Computed values

Compound, Space group, Case, Functional, Remark, Result, measured
MoSTe, R3m, "+2% biaxial strain in the (0001) plane, other dimensions held", GW (G0W0@r2SCAN), -, calculated smallest direct gap 1.630 eV, -
platinum monosulfide, P42/m, -4.5% [110] uniaxial strain, r2SCAN, without LO-TO splitting, top optical phonon 444 cm⁻¹, -
SeTe2, P63mc, at 1.5 GPa, HISS, -, calculated band gap 0.79 eV, -
Mo2S5TeW, P3m1, -, PBEsol+DMFT, -, largest lasting moment of a d shell in the paramagnet 0.000 μB; largest instantaneous moment of a d shell 1.764 μB, -
Au2Mg3Sc3, P-62m, -, PBEsol, -, density of states within about 0.2 eV of the Fermi level 0.806 states/eV per atom; shear modulus (Hill average) 21.20 GPa; Young's modulus (Hill average) 58.03 GPa; elastic constant C11 110.4 GPa; elastic constant C12 63.36 GPa; elastic constant C13 54.03 GPa, -
AgCuMgSnTe4, I-4, +2% uniaxial strain along [001], PBEsol, -, calculated band gap 0.00 eV, -
Be5Pt, F-43m, "under biaxial strain of -3.6% in the (001) plane, other dimensions fixed", LDA, doubtful: the gap is so narrow that the bands may be crossed or inverted, calculated band gap 0.08 eV, -
Al5AsP4, I-4, at 1.5 GPa, r2SCAN, -, lattice constant a 8.667 Å; lattice constant c 5.482 Å; density 2.692 g/cm³; mean distance to the nearest neighbour 2.365 Å; shortest distance from As to its first shell of neighbours 2.430 Å; longest distance from As to its first shell of neighbours 2.430 Å, -
rock-salt LaSe, Fm-3m, -, SCAN, -, density of states within about 0.2 eV of the Fermi level 0.560 states/eV per atom; mean Fermi velocity 7.338 10⁵ m/s, -
In7P2As2Sb3, I-4m2, -, PET-MAD-S 1.6 (machine-learned potential), without LO-TO splitting, top optical phonon 295 cm⁻¹, -
LaNiSi, I41md, -, HSE06, -, volume 20.3 Å³ per atom, -
Au3BiSe4, C2/m, -, PBEsol, -, mean distance from the Au site to its first shell of neighbours 2.664 Å, -
Cd3ZnSe4, R3m, -, r2SCAN+D4, doubtful: it includes the strain energy of another functional's geometry, energy of formation -0.75 eV per atom, -
C2SiW, Pmc21, using the TiSiC2 cell parameters, LDA, -, density of states within about 0.2 eV of the Fermi level 0.361 states/eV per atom, -
Al2BaO6Ti, R-3, -, WC, -, calculated smallest direct gap 3.320 eV, -
O8PdPtRu2, Immm, -, r2SCAN, -, lowest optical phonon at the zone centre (negative if imaginary) -94.45 cm⁻¹, -
Cl2MnZn, C2/m, using the MnHgCl2 cell parameters, HISS, -, calculated band gap 1.78 eV, -
SnTiZr, P4/nmm, -, PET-MAD-S 1.6 (machine-learned potential), -, energy of formation -0.52 eV per atom, -
O2PbV, R-3m, "under uniaxial strain of +2% in the [11-20] direction, other dimensions fixed", BEEF-vdW, -, "density of states within about 0.2 eV of the Fermi level 0.967 states/eV per atom; mean Fermi velocity 2.113 10⁵ m/s; spin polarisation near the Fermi level 91.38 %; largest spin moment on one atom 1.755 μB; energy relative to the unstrained cell 1.333 meV/atom; uniaxial stress, positive in tension 2.759 GPa", -
Si2Te, Cmcm, at 2 GPa, HSE06, -, density of states within about 0.2 eV of the Fermi level 0.043 states/eV per atom, -
CdZn2S2Se, I-4m2, -, SOGGA, -, calculated smallest direct gap 1.291 eV, -
Ge4HfNb2V4Zr, I4mm, -, HSE06, without LO-TO splitting, top optical phonon 330 cm⁻¹, -
arsenopyrite (iron sulfarsenide), -, at 4.5 GPa, PBEsol, -, calculated band gap 0.81 eV, FeAsS (P21/c) at ambient pressure: band gap = 0.78 eV
TiAs2O6F2, P-3m1, -, PBEsol, doubtful, mean electron mass 0.86 electron masses, -